Simulation summary

[DFT (PBEsol)] La2Co4SiGeN2 (Amm2), no spin: density of states within about 0.4 eV of the Fermi level = 0.847 states/eV per atom, energy relative to the ferromagnetic start = 5.03 meV per Co atom